Calculated properties

| crystal | symmetry | case | theory | remark | result |
|---|---|---|---|---|---|
| MnCoFe5Ni | P4/mmm | - | DFT (r2SCAN) | - | net magnetic moment 2.47 μB/atom |
| YCo2Ge2 | I4/mmm | (100) surface, 3.9 Å film | DFT-PBEsol | - | density of states within about 0.2 eV of the Fermi level 0.936 states/eV per atom |
| lanthanum oxyiodide | P4/nmm | two-dimensional (2D) nanosheet, 2-layer-thick film | PBE+D3(BJ) | - | mean distance to the nearest neighbour 2.753 Å; height between the outermost atoms 15.26 Å; mean spacing of the layers 9.074 Å |
| BiSbAs2O10 | P-1 | Sb_As× center, periodic cell with 28 atoms | DFT-PBE | - | mean outward shift of the defect site's first shell of neighbours 0.164 Å; largest shift of a host atom 0.190 Å |
| Al8AsPSb6 | Amm2 | - | PET-OMAD-S+D3(BJ) (machine-learned potential) | - | formation energy -0.11 eV/atom |
| Ga2TeSe | - | Vac_Te× center (site 3 of 3) in a sheet, periodic cell with 36 atoms | revPBE | doubtful | ionization energy 5.10 eV |
| SrCaGe | Pnma | neutral Ge vacancy, 24-atom cell, from the pure elements | DFT (LDA) | doubtful: it includes the strain energy of another functional's geometry | formation energy 3.05 eV |
| zinc indium telluride | I-4 | - | SevenNet-l3i5 (machine-learned potential) | - | volume 35.0 Å³/atom |
| MoW2O9 | Cmmm | - | PBE0 | doubtful: it includes the strain energy of another functional's geometry | energy of mixing from WO3 and MoO3 in the P6/mmm structure 1.110 meV/atom |
| CeRhAs | Pnma | (010) slab, slab thickness = 8.6 Å | PET-OMat-S+D3(BJ) (machine-learned potential) | - | surface energy 1.66 J/m2 |
| WMoS2Te2 | P-6m2 | As substituting for S, 1 in 8 | rev-vdW-DF2 | - | substitution energy 1.33 eV |
| CuSe2 | Pnnm | (010) surface, 15.6 Å film | r²SCAN+rVV10 | - | density of states within about 0.2 eV of the Fermi level 0.547 states/eV per atom |